Computed values

Compound, System, Method, Remark, ΔETS (vs. separated reactants) [eV]
OH-terminated amorphous SiO2 (4.1 OH nm⁻²), "reaction [C2H3O2]* + Mo(PhEt)2 → [C2H3O2]Mo(PhEt)* + PhEt (Mo(PhEt)2 = bis(ethylbenzene)molybdenum) at a full inhibitor layer of acetic acid (bound by AcOH + OH* → C2H3O2* + H2O; 3.4 per nm²), less one molecule per cell,, simulation cell cross-section 1.45 nm²", r²SCAN+rVV10, "not checked against measurements; from a constrained structure, not a true saddle; one patch of a glass that a learned potential made; the constraint may raise the top; the products lie above the transition state; the slab has a lower form", 0.92